First-principles data

Crystal & Method & Remark & Result \\
\hline
reaction Rh(CH2CHCHCH2)(Cp)* → Rh(cyclo[CCHCHCHCH])(CH2CHCHCH2)* + H* on Rh(100) & rev-vdW-DF2 & it probably has a faster way to split & carbon-hydrogen distance in the activated complex (bond being broken) 1.54 Å; magnitude of the TS imaginary frequency with the slab atoms held fixed 761 cm^-1; net QTAIM charge on the adsorbate in the transition state -0.39 e; ZPE(TS) − ZPE(reactant state) -0.10 eV \\
*CHCHCHCC + *O → *CCHCHCC + *OH on Ir(100) & rev-vdW-DF2 & - & carbon-hydrogen distance in the activated complex (bond being broken) 1.39 Å; forming H-O bond distance at the TS 1.21 Å; magnitude of the TS imaginary frequency with the slab atoms held fixed 1342 cm^-1; net QTAIM charge on the adsorbate in the transition state -1.31 e; ZPE(TS) − ZPE(reactant state) -0.14 eV \\